{"formula": "MoSi2", "case": "step along [1-11] on the (110) surface, C11b structure, unreconstructed, one layer high", "xc": "LDA on rescaled PBEsol geometries", "remark": "the same calculation in r2SCAN+rVV10 missed its lab check", "E_step per unit length (extrapolated to L → ∞ from terrace widths L = 5.9–13.7 Å) [meV/Å]": 124.0}